Computed values

We ran r²SCANh on Mn-site Cd (Cd_Mn) (next to 4 Co and 4 Mn) in cubic Mn2CoAl in F-43m, #216 (site fraction 1/16) (remark: doubtful: the run may have ended in a false, metastable or unconverged electronic or spin state) and found that its M_tot per cell is 59 μ_B and its highest spin moment of any atom is 3.680 μ_B.
When a (101)-oriented surface of tetragonal Au2Zn2In in I4/mmm, #139 (film thickness 10.7 Å) is calculated with optB88-vdW, the density of states N(E) averaged over approximately E_F ± 0.2 eV is 0.294 states/eV per atom.
When a (010)-oriented surface of monoclinic Cu2SbTe3 in Cc, #9 (film thickness 14.7 Å) is calculated with r²SCAN, the surface energy γ is 0.1 J/m2.
When a (001)-oriented surface of monoclinic Y4PdNi in C2/c, #15 (film thickness 7.7 Å) is calculated with GGA-PBEsol, the surface energy γ is 1.1 J/m2.
We ran TM on neutral interstitial Sb (Sb_i) in hexagonal Zr3Ti3GaSb2 in P-62m, #189 (periodic cell with 27 atoms) and found that its density of states N(E) averaged over approximately E_F ± 0.4 eV is 0.702 states/eV per atom.
We ran r²SCAN+SOC on a (11-20)-oriented surface of hexagonal Nb4B2SnS in P-6m2, #187 (film thickness 8.2 Å) (remark: doubtful: it includes the strain energy of another functional's geometry) and found that its surface energy γ is 2.5 J/m2.
When Si-site Mo (Mo_Si) in cubic V3Si (site fraction 1/8) is calculated with rMS-RPBEl, the substitutional energy is 1.5 eV.
When triclinic HfZr2Se4 in P1, #1 is calculated with GGA-PBEsol, the E_f is -1.3 eV atom⁻¹.
When a (001)-oriented surface of orthorhombic TaW3Mo8 in Immm, #71 (film thickness 14.2 Å) is calculated with r²SCAN, the mean NN distance is 2.646 Å, the film thickness (nucleus to nucleus) is 12.49 Å and the shortest interatomic distance is 2.456 Å.
We ran PET-OMat-S (machine-learned potential) on orthorhombic Ta5Nb3Co in Imm2, #44 and found that its average volume per atom is 17 Å^3/atom.
When monoclinic Sc5ZrP6 in C2/m, #12 is calculated with HSE, the calculated energy gap is 0.0 eV.
When a neutral vacant Te site (Va_Te) in tetragonal Cu2GaAlTe4 in I-42m, #121 (32-atom cell, μ_i = μ_i(pure element)) is calculated with r²SCAN (remark: doubtful), the ΔE_f is 2.9 eV.
When a (101)-oriented surface of tetragonal NbIr2 in I41/amd, #141 (film thickness 7.7 Å) is calculated with LDA, the density of states N(E) averaged over approximately E_F ± 0.2 eV is 0.803 states/eV per atom.
When a neutral Zn vacancy in Mg6ZnAl in P-6m2 (48-atom cell) is calculated with HSE, the density of states N(E) averaged over approximately E_F ± 0.4 eV is 0.322 states/eV per atom.
When Zn substituting for W in δ-WN in P-6m2 (1 in 18) is calculated with HSE, the density of states N(E) averaged over approximately E_F ± 0.4 eV is 0.359 states/eV per atom.
When a (001)-oriented surface of tetragonal ScMnGe in P4/nmm, #129 (film thickness 20.2 Å) is calculated with HSE, the magnetic moment per atom is 1.3 Bohr magnetons per atom.